Simulation summary

With rev-vdW-DF2, we obtain for orthorhombic Sn₆S₅Se (space group #38) (-3% biaxial strain in the (001) plane, other dimensions held) a mean distance to the nearest neighbour of 2.648 Å, a shortest distance from Sn to its first shell of neighbours of 2.623 Å and a longest distance from Sn to its first shell of neighbours of 2.909 Å.
With PBE, we obtain for tetragonal Ti₂BaCaO₆ (space group #123) (on the lattice of CaPbTi2O6) a mean distance to the nearest neighbour of 2.105 Å and a mean distance from the Ba site to its 12 nearest neighbours of 2.829 Å.
With LDA, we obtain for HfGeTiO6 (space group P3m1) (on the lattice of HfZrTiO6) a mean distance to the nearest neighbour of 2.030 Å and a mean distance from the Ge site to its 8 nearest neighbours of 2.088 Å.
Calculations on Na2NiAlF7 (space group Imma) (+2.4% shear strain between [100] and [001]) with PBEsol yield a mean distance to the nearest neighbour of 1.934 Å, a shortest distance from Ni to its first shell of neighbours of 1.962 Å and a longest distance from Ni to its first shell of neighbours of 1.987 Å.